Computed values

## L12 TiPd3 [Pm-3m], (111) surface, 4.5 Å film
DFT-PBE results
N(E) within ~0.2 eV of E_F: 0.908 states/eV per atom

## Sr4Hf3ZrO12 [P4/m]
DFT-PBE results
effective mass of electrons: 0.65 m0

## SnGeSe4 [C2/m], atomically thin sheet, 1-layer slab
PBE+D3(BJ) results
cleavage energy E_cl: 0.38 J m-2

## Mg6As2BiSb [Fmm2], Ge_As defect, on 1 of 10 sublattice sites
DFT (r2SCAN) results
remark: doubtful: it includes the strain energy of another functional's geometry
ΔE_sub: 1.70 eV

## Sb2Te3 [R-3m], sheet, 3 layers
PBE+D3(BJ) results
cleavage energy E_cl: 0.48 J m-2

## MgTe [F-43m], (110) surface, 9.2 Å film
DFT-PBE results
mean nearest-neighbour distance: 2.760 Å
film thickness t from the outermost nuclear positions: 7.310 Å
shortest interatomic distance: 2.748 Å

## scheelite-type PbWO4, (001) facet, 11.9 Å thick film
DFT-PBE results
EA: 3.98 eV

## CsTlClI [P4mm], (110) facet, 6.8 Å thick film
PET-OMat-S+D3(BJ) (machine-learned potential) results
E_surf: 0.14 J m-2